Crystal  Case  Method  Remark  out-of-plane polarization at the film center normalized to the bulk value [%]
a shorted capacitor of wurtzite Al0.67Sc0.33N (0001) between Pt(111) electrodes  8 cation planes thick, ordered alloy with zigzag chains of the rarer cation, fcc Pt strained to fit the film, abrupt single-domain model, with Al in place of the metal of the electrode's first plane at its top interface, polarized toward the top interface  r²SCAN+rVV10  not checked against measurements; an electrode reconstructed  98